First-principles data

compound  system  theory  remark  energy relative to bulk rutile (P42/mnm) and isolated HF at 0 K [meV per cation]  bulk energy of the corresponding polymorph with respect to rutile (P42/mnm) [meV per cation]
free-standing (100)-cut slab of Pbca TiO₂ (brookite) containing 6 layers of metal atoms  indexed on a 9.2 × 5.4 × 5.1 Å cell, with 3 HF taken up on each face per 28 Å² cell  LDA on r2SCAN+rVV10 geometries  not checked against measurements; these methods wrongly put other TiO2 phases below rutile  -436.3  -31.7